DFT results

Calculations on a Si dangling bond (backed by two Ge and one O) near the interface of HfO2/SiO2 on Si0.75Ge0.25(001) strained to Si (0.4 Å into the Si0.75Ge0.25 from interface 4, the lower (001) face of Si0.75Ge0.25 against SiO2, total charge -1, reaction: Si-H → bare Si + H in a nearby bond) with HISS (remark: one path at one site in one model; the bonds that change differ from those named; the same calculation in HSE06 missed its lab check) yield an energy of the transition state relative to the neutral passivated site alone and an electron at the conduction edge of Si0.75Ge0.25 of 2.64 eV and an energy of the final state relative to the neutral passivated site alone and an electron at the conduction edge of Si0.75Ge0.25 of 1.80 eV.